First-principles data

With HSE06, we obtain for HfCuGaAl [Pmmm] an E_f of -0.41 eV atom⁻¹.